Simulation summary

diamond cubic Si in Fd-3m, Au on Si's site next to interstitial F, charge -1, spin 1/2, about Cs symmetry, nucleus: Si with 4 Si at 2.36 Å, 3.8 Å from the atom with the most spin, mean of 2 alike; DFT-HSE06 (remark: sensitive to the k-mesh); spin-up minus spin-down electron count in the atom's Voronoi cell: 0.020 electrons; l = 0 projected spin population in the atom's PAW sphere: 0.002 electrons; N$_{p}$↑ − N$_{p}$↓ in the atom's PAW sphere: 0.006 electrons; integrated d spin density inside the atomic PAW sphere: 0.001 electrons